Calculated properties

crystal, case, theory, shortest Ru–Ru distance between the molecule and the surface [Å]
(2×2) oxygen-covered Ru(0001) surface (¼ ML in threefold hcp sites), "tricarbonyl(2,3-dimethylbutadiene)ruthenium adsorbed, 1.01 nm² supercell", r2SCAN+rVV10, 2.72